First-principles data

When ordered Sr0.75Ca0.25F2 (Pm-3m) is calculated with r²SCAN (remark: without LO-TO splitting), the highest zone-center phonon frequency is 370 cm⁻¹.
We ran r²SCAN on Rb2TiO3 (rubidium metatitanate) (Cmcm) and found that its volume is 17.4 Å³ per atom.
When Pt3CuAl8 (Pm-3m) is calculated with r²SCAN, the width of the clear window above the lowest plasmon is 0.00 eV, the width of the hyperbolic range of photon energy is 0.00 eV, the chroma C* is 40, the lightness L* is 92, the redness a* is -8 and the yellowness b* is 39.
When CaHgCl4 (P21/c) is calculated with r2SCAN+rVV10, the calculated least direct gap is 2.53 eV.
We ran r2SCAN+rVV10 on Bi4O7 (P212121) and found that its lowest optical vibration at Γ is 40 cm⁻¹, its highest vibration at Γ, with the longitudinal shift is 657 cm⁻¹ and its mean frequency of the polar vibrations is 77 cm⁻¹.
When CsBeInF4 (Pnma) is calculated with r2SCAN+rVV10, the density is 4.56 g/cm³, the energy above competing phases is 65 meV/atom and the cohesive energy is 4.48 eV/atom.
We ran r²SCAN on BaGeTeS (Pmn21) and found that its net magnetic moment is 0.00 μB per atom.
We ran r²SCAN on Zr4ON3 (Pm-3m) and found that its volume is 12.0 Å³ per atom.
When KCu4Sb2 (R-3m) is calculated with r²SCAN, the net magnetic moment is 0.00 μB per atom.
We ran PET-OMat, Reuss's bound at 300 K, on a structure that the potential relaxed and DFT didn't on Dy2Cu2As (P63/mmc) and found that its Reuss bulk modulus at 300 K by a learned potential is 74.8 GPa.
We ran an optimally tuned hybrid (PBE-based, with a spin-orbit correction) on Hg3GaOF7 (P3m1) and found that its calculated excess of the least direct gap over the band gap, by the optimally tuned hybrid is 0.03 eV.
When La4Zn3Sb8 (P-4m2) is calculated with r2SCAN+rVV10, the net magnetic moment is 0.00 μB per atom.